Simulation summary

MoTe2, sheet | PBE | valence band maximum below the vacuum level 4.89 eV
NbS$_2$I$_2$, 2D sheet | HSE06@PBE | valence band maximum below the vacuum level 5.83 eV
PbSc$_2$Te$_4$ (lead scandium telluride), 2D sheet | PW91 | valence band maximum below the vacuum level 5.49 eV
SnGeSSe, 2D sheet | AM05 (remark: doubtful) | valence band maximum below the vacuum level 4.56 eV
SnSSe, 2D sheet, +4.8% in-plane biaxial strain | HSE06@PBE (remark: doubtful) | valence band maximum below the vacuum level 6.92 eV
GeSnS$_2$Se$_2$, 2D sheet | LAK | valence band maximum below the vacuum level 6.36 eV
NbTaSe$_2$S$_2$I$_4$, 2D sheet | r2SCAN+rVV10 | valence band maximum below the vacuum level 5.30 eV
FePTe3, sheet, +1% uniaxial strain in its plane, at right angles to a shortest lattice vector | PBEsol | valence band maximum below the vacuum level 4.74 eV
HfSSe, 2D sheet, +0.75% in-plane biaxial strain | PBE | valence band maximum below the vacuum level 5.86 eV
Sc$_2$Sb$_2$S$_3$Te$_2$Se, 2D sheet | AM05 (remark: doubtful) | valence band maximum below the vacuum level 4.60 eV
WSeTe, 2D sheet | LDA (remark: doubtful) | valence band maximum below the vacuum level 4.72 eV
ZnAl$_2$S$_4$ (zinc aluminum sulfide), 2D sheet | PBEsol | valence band maximum below the vacuum level 5.09 eV